1. Ti₂V₂CN₃ (Imm2, no. 44): PBEsol density of states within about 0.2 eV of the Fermi level 0.564 states/eV per atom, shear modulus (Hill average) 196.0 GPa, Young's modulus (Hill average) 485.5 GPa, Poisson's ratio (Hill average) 0.239, longitudinal speed of sound in a polycrystal 9.905 km/s, transverse speed of sound in a polycrystal 5.802 km/s